Formula & Space group & Case & Method & Remark & Result \\
\hline
Al9NbTi2 & Fmmm & - & PET-MAD-S 1.6 (machine-learned potential) & - & polycrystalline shear wave velocity 4.909 km/s; Debye temperature derived from elastic moduli 642.5 K \\
Cu2Nb & Immm & - & PET-OMat-S (machine-learned potential) & doubtful: it relaxed to a cell whose proportions differ from the given one's by over 8% & formation energy 0.12 eV per atom \\
Ga3CuMg2 & Pmm2 & - & PET-OMat-S (machine-learned potential) & without LO-TO splitting & top zone-centre optical mode 240 cm^-1 \\
SbOCl2Br & C2/m & - & rVV10 & doubtful & m_h* (harmonic average over directions) 1.757 m_0 \\
AlZr4Mg3 & P4/mmm & - & optB86b-vdW & - & electronic density of states near the Fermi level (within about 0.2 eV) 0.785 states/eV per atom \\
Al3Ni2Pd & P4/mmm & - & r2SCAN & - & formation energy -0.74 eV per atom \\
MoBiN3 & Cmcm & - & PBEsol & - & bulk modulus B_0 107 GPa \\
Ru5NbSi4 & P4/mmm & - & rMS-RPBEl & - & electronic density of states near the Fermi level (within about 0.2 eV) 0.366 states/eV per atom \\
SnZrBa2O6 & Fm-3m & at p = 6 GPa & PET-MAD-S 1.6+D3(BJ) (machine-learned potential) & - & lattice thermal conductivity (κ_xx + κ_yy + κ_zz)/3 at room temperature 11.90 W/(m·K); directionally averaged lattice thermal conductivity at room temperature without isotope scattering 12.09 W/(m·K) \\
PbZrHf & P4/nmm & - & r2SCAN & - & cell volume per atom 23.5 Å3/atom \\
CuAu2SrGe & Imm2 & - & r2SCAN & - & cell volume per atom 20.9 Å3/atom \\
GeSiO4 & I4_1md & uniaxial strain ∥ [110]: +2% & PET-OMat-S+D3(BJ) (machine-learned potential) & - & lattice thermal conductivity (κ_xx + κ_yy + κ_zz)/3 at room temperature 24.91 W/(m·K); κ_lat ⊥ c at room temperature 20.67 W/(m·K); c-axis phonon thermal conductivity κ_ph at room temperature 33.40 W/(m·K); directionally averaged lattice thermal conductivity at room temperature without isotope scattering 25.61 W/(m·K) \\